Calculated properties

rev-vdW-DF2 run on α-quartz SiO2(0001) with 9.7 geminal silanols per nm², band of the Si-O stretch of OH bonded to Si (mixed with the motion of the slab's own bonds; the higher in wavenumber of 2 such; one mode per cell) at the reacting site after the step O-H* + SiMe3(NMe2) → O-SiMe3* + HNMe2, 1.4 nm² cell (remark: not checked against measurements; the product may have lower forms) finished: out-of-plane IR intensity per cell = 34 km/mol
HSE run on m-HfO₂, complex of a scandium atom occupying a hafnium lattice site and a niobium atom occupying a hafnium lattice site (ScHf–NbHf), charge -1, spin 1/2, about C1 symmetry, nucleus: Sc with 7 O at 2.06 to 2.31 Å, part of the defect, 3.85 Å from the atom with the most spin (remark: transition-metal guests' couplings missed their lab check) finished: isotropic ⁴⁵Sc hyperfine coupling constant A_iso = 3.71 MHz, axial ⁴⁵Sc HFC parameter b (A∥ = A_iso + 2b) = 0.74 MHz